Computed values

In experiments on CsK2Sb (Fm-3m), the band gap is 1.0 eV (cubic, AlCu2Mn type, p-type). According to DD-RSH-CAM with spin-orbit coupling, cubic CsK2Sb in Fm-3m has a computed energy band gap of 1.95 eV.

According to an optimally tuned hybrid with spin-orbit coupling, Ca2MgWO6 in P21/c has a computed energy band gap of 5.57 eV.